Simulation summary

unsupported 6-cation-layer (010) slab cleaved from ferroelectric o-Hf0.5Zr0.5O2 (Pca21), slab with 1 additional O per side in a 27 Å² cell forming surface peroxide, c as the polar axis, Hf planes alternating with Zr planes by r2SCAN+rVV10 (remark: not checked against measurements) → mean bond length of peroxide O bound to 2 cations (at the face with the lower vacuum level) 2.23 Å, mean Bader charge of peroxide O bound to 2 cations (at the face with the lower vacuum level) -0.69 e
C2/m β-Ga2O3 as a free-standing (001) film of 6 cation layers, indexed on a 12.2 × 3.0 × 5.8 Å cell, 2×1 cell, with 1 × (O added as a peroxide) on each face per 37 Å² cell by r2SCAN+rVV10 (remark: not checked against measurements) → mean bond length of peroxide O bound to 2 cations (at the surface) 2.03 Å, mean Bader charge of peroxide O bound to 2 cations (at the surface) -0.66 e
a free-standing (001) film of 6 cation layers cut from polar orthorhombic (Pca21) ZrO2, polar axis c, with 2 × (O added as a peroxide) on each face per 27 Å² cell, faces named by its polarization as cut by r2SCAN+rVV10 (remark: not checked against measurements; the film left that phase as it relaxed, and what it became depends on the search) → mean bond length of peroxide O bound to 2 cations (at the polarization's negative face) 2.15 Å, mean Bader charge of peroxide O bound to 2 cations (at the polarization's negative face) -0.69 e